Simulation summary

Formula  Symmetry  Method  Permittivity at 633 nm (ε1)  Permittivity at 633 nm (ε2)
Ir3AuBi8  R-3  r2SCAN+rVV10  0.60  34